DFT results

Task: estimate the rev-vdW-DF2 result for the reaction Ir(EtCp)(cod)* → Ir(cod)* + (EtCp)* on Ir(211) (cod: 1,5-cyclooctadiene).
Answer: breaking Ir-C bond distance at the TS 2.62 Å, transition-state imaginary-mode wavenumber with immobile slab atoms, sign dropped 92 cm^-1, Bader charge on the adsorbate in the transition state (net) -0.03 e and ZPE difference between transition state and initial state -0.03 eV